## Ba3Bi2Na3P (P31m), neutral interstitial F atom, 27-atom cell, μ_i = μ_i(pure element)
SevenNet-0 (machine-learned potential) results
defect formation energy: -4.4 eV

## AsMo3P2 (R32)
RPA@r2SCAN results
energy of mixing from MoP and MoAs in the P-6m2 structure: 22.85 meV/atom

## Ca2MgS3 (Immm), (100) surface, 11.6 Å film
WC results
theoretical smallest direct gap: 1.762 eV

## Cd5S2Se3 (100) surface (Imm2), 6.3 Å thick
DFT (PBEsol) results
surface energy: 0.4 J/m2

## Ir2TaTi5 (P-4m2), Ru dopant on an Ir site, substitution level 1/8
r2SCAN+rVV10 results
substitution energy: 1.3 eV

## La2AuSb4 (P-4m2)
hybrid DFT (HSE06) results
remark: doubtful: it includes the strain energy of another functional's geometry
energy of formation: -0.9 eV/atom

## PdPt4Ru (P4/mmm)
r2SCAN+D3(BJ) results
density of states within about 0.2 eV of the Fermi level: 1.302 states/eV per atom

## GdIS, Bi dopant on a S site in a sheet, substitution level 1/12
HISS results
remark: doubtful
ionization energy: 6.4 eV

## C3MoSi2 (P63mc), neutral C-on-Si antisite defect (site 1 of 2), 48-atom cell, μ_i = μ_i(pure element)
DFT (PBEsol) results
defect formation energy: 3.7 eV

## D022 VPt3 (I4/mmm), Au substituting for Pt (site 1 of 2), 1 in 24
PBEsol+DMFT results
largest lasting moment of a d shell in the paramagnet: 0.756 μB
largest instantaneous moment of a d shell: 2.013 μB

## As4BeSn2Zn (100) surface (I-42m), 8.7 Å thick
DFT (PBEsol) results
remark: doubtful
work function: 4.5 eV

## SrCuTeO6 (P312), neutral O vacancy, 27-atom cell
r2SCAN+D3(BJ)-ATM results
density of states within about 0.4 eV of the Fermi level: 0.156 states/eV per atom
spin polarisation near the Fermi level: 50.63 %
net spin moment of the cell: 3 μB
largest spin moment on one atom: 1.012 μB

## F8SrY2 (C2)
DFT (r2SCAN) results
remark: doubtful
hole mass (harmonic mean over directions): 2.802 m_e

## MoTa4V, (110)-oriented slab, thickness ~9 Å, Cr replacing the outermost V atoms
DFT (PBEsol) results
work function: 4.7 eV

## Fe2OsRuSn2Zr2 (P-42m)
PET-OMat-S (machine-learned potential) results
shear modulus (Hill average): 92.91 GPa
Young's modulus (Hill average): 236.4 GPa
highest zone-centre vibration of the computed cell: 256.8 cm⁻¹
energy of mixing from ZrRuFeSn and ZrOsFeSn in the P-43m structure: -1.056 meV/atom
Poisson's ratio (Hill average): 0.272
longitudinal speed of sound in a polycrystal: 5.308 km/s

## Pt6Ni2Al, (001) film, about 8 Å thick (on the ordered crystal's own axes), with Pd for the outermost Pt
rMS-RPBEl results
density of states within about 0.2 eV of the Fermi level: 0.839 states/eV per atom
spin polarisation near the Fermi level: -21.74 %
largest spin moment on one atom: 0.925 μB

## Hf3PdRu2 (101) surface (P4/mmm), 12.1 Å thick
DFT (r2SCAN) results
surface energy: 2.4 J/m2

## Ag4Al5 (P-1)
DFT (PBEsol) results
lowest optical phonon at the zone centre (negative if imaginary): 72.87 cm⁻¹

## Au4RhSc5 (P4/mmm), neutral Au vacancy (14-fold site), 40-atom supercell
r2SCAN+SOC results
density of states within about 0.4 eV of the Fermi level: 0.664 states/eV per atom

## BeCdSSe (P3m1), (11-20) surface, 5.7 Å film
HISS results
electron affinity: 3.2 eV

## CuAu-type IrNb, Sb dopant on an Ir site, substitution level 1/16
DFT (PBEsol) results
density of states within about 0.4 eV of the Fermi level: 0.743 states/eV per atom

## LiNa2S4Ta (P-42m), Mo dopant on a Ta site, substitution level 1/4
PBEsol+SOC results
net spin moment of the cell: 1 μB
largest spin moment on one atom: 0.672 μB
largest orbital moment on one atom, in size: 0.033 μB

## AlC3Hf2Ta (R3m), neutral Hf vacancy (site 2 of 2), 28-atom supercell
DFT (r2SCAN) results
mean outward shift of the defect site's first shell of neighbours: 0.099 Å
largest shift of a host atom: 0.121 Å

## BiFrZn, (11-20)-oriented slab, thickness ~9 Å, P replacing the outermost Bi atoms
DFT (r2SCAN) results
electron affinity: 2.1 eV